Computed values

With PET-OMat-S (machine-learned potential), we obtain for the orthorhombic CoSe<sub>2</sub> (010) surface (Pnnm) (17.2 Å film) a surface formation energy of 0.36 J/m2. Calculations on Ge<sub>2</sub>TaZr<sub>2</sub> (P4/mbm) with PBEsol yield a formation enthalpy of -0.80 eV atom⁻¹. With r2SCAN+rVV10, we obtain for SbSe<sub>3</sub>Sn (R-3) a mean atomic volume of 28.5 Å3/atom. Calculations on the GeNbTa (001) surface (Pnma) (16.9 Å film) with rev-vdW-DF2 yield a workfunction of 4.49 eV. Calculations on the RhV (100) surface (Cmmm) (14.4 Å film) with r2SCAN yield a ⟨d<sub>NN</sub>⟩ of 2.446 Å, a film thickness measured between the outermost atomic centers of 13.62 Å and a smallest interatomic separation of 2.230 Å. Calculations on the (0001) surface of NbCo3 (R-3m) (20.5 Å film) with r2SCAN (remark: doubtful) yield a workfunction of 4.89 eV. With mBEEF, we obtain for MnMo<sub>2</sub>Ti (F-43m) an electronic DOS in a window of about ±0.4 eV centered on the Fermi energy of 0.754 states/eV per atom. Calculations on Mn2FeAs (F-43m) with OFR2 (remark: doubtful) yield a net magnetization of 0.75 μB/atom. With PBEsol, we obtain for AlGa<sub>2</sub>InO<sub>6</sub> (P3<sub>1</sub>) a 50th-percentile optical transition energy of 9.112 eV and an excess enthalpy over a mechanical mixture of P61 InGaO<sub>3</sub> and P61 AlGaO<sub>3</sub> of 20.96 meV per atom. With r2SCAN+rVV10, we obtain for the Co<sub>2</sub>SnZr<sub>2</sub> (100) surface (P4/mbm) (10.6 Å film) a surface formation energy of 2.12 J/m2. Calculations on BaCu<sub>2</sub>MgSi<sub>2</sub> (P-3m1) with optB88-vdW yield a formation enthalpy of -0.29 eV atom⁻¹. With HSE06, we obtain for a neutral Li interstitial (Li_i) in Cs1 Fe1 Mo2 O8 (#147) (calculated in a cell of 36 atoms) (remark: not the ground state) a calculated maximum bandgap in the neighbourhood of the Fermi energy of 1.848 eV, a calculated occupied-unoccupied gap of 0.652 eV, a net spin magnetisation per cell of 14 Bohr magnetons and a largest atomic spin magnetic moment of 4.202 Bohr magnetons. Calculations on Pb substituting for As (site 1 of 2) in TaNbAsP (Cc) (1 in 8) with PET-MAD-S 1.6 (machine-learned potential) yield a ΔE<sub>sub</sub> of 3.16 eV. Calculations on the AuS<sub>2</sub>Tl (100) surface (P4/mbm) (11.1 Å film) with PBEsol yield a calculated band gap E<sub>g</sub> of 0.00 eV. With SOGGA, we obtain for a neutral V<sub>Au</sub> center in AuSbSe<sub>3</sub>Sr (P2<sub>1</sub>/m) (24-atom cell, from the pure elements) a defect formation enthalpy ΔH<sub>f</sub> of 0.43 eV. With PBEsol, we obtain for a Ga<sub>In</sub> center (6-fold site) in CaIn<sub>4</sub>MnSe<sub>8</sub> (R3m) (1 in 8) (remark: doubtful) a ΔE<sub>sub</sub> of 0.26 eV. In the lab, LiCN (Pnma) shows a formation enthalpy of -121 kJ/mol, or -0.418 eV/atom. With PBEsol, we obtain for LiCN (Pnma) a formation enthalpy of -0.21 eV atom⁻¹. Calculations on the Ag<sub>3</sub>Sn (100) surface (I4/mmm) (4.2 Å film) with LDA (remark: doubtful: it includes the strain energy of another functional's geometry) yield a surface formation energy of 1.01 J/m2. Calculations on Ni<sub>2</sub>SnZr<sub>2</sub> (P4<sub>2</sub>/mnm) with HSE06 yield an electronic DOS in a window of about ±0.4 eV centered on the Fermi energy of 0.384 states/eV per atom. With mBEEF, we obtain for the AsP<sub>2</sub>Ta<sub>3</sub> (11-20) surface (P-6m2) (9.9 Å film) an electronic DOS in a window of about ±0.2 eV centered on the Fermi energy of 0.361 states/eV per atom. Calculations on the La<sub>4</sub>Sc (110) surface (I4/mmm) (7.7 Å film) with r2SCAN+SOC yield an electronic DOS in a window of about ±0.2 eV centered on the Fermi energy of 1.788 states/eV per atom. Calculations on Ge<sub>2</sub>Ni<sub>2</sub>TiZr (P-4m2) with RPA@r2SCAN yield an excess enthalpy over a mechanical mixture of F-43m TiNiGe and F-43m ZrNiGe of 23.59 meV per atom. With r2SCAN+rVV10, we obtain for a 2D sheet of 1T-CS<sub>2</sub>Ta<sub>2</sub> (3 layers) an electronic DOS in a window of about ±0.2 eV centered on the Fermi energy of 0.264 states/eV per atom. With r2SCAN+D3(BJ), we obtain for the K<sub>2</sub>PdS<sub>2</sub> (100) surface (Immm) (9.0 Å film) a calculated band gap E<sub>g</sub> of 0.00 eV.